- the reaction HCN* → CH* + N* on Ru(10-11): RPBE//rev-vdW-DF2 forward activation barrier from the adsorbed reactant 0.87 eV, E_TS − E(gas-phase reactant) -0.73 eV
- dissociation of adsorbed Si3H8 into SiH3SiHSiH3* and H* on Si-terminated t-MoSi2(112) (tetragonal): r2SCAN+rVV10//rev-vdW-DF2 (remark: the same calculation in rev-vdW-DF2 missed its lab check) forward activation barrier from the adsorbed reactant 0.33 eV, E_TS − E(gas-phase reactant) -0.19 eV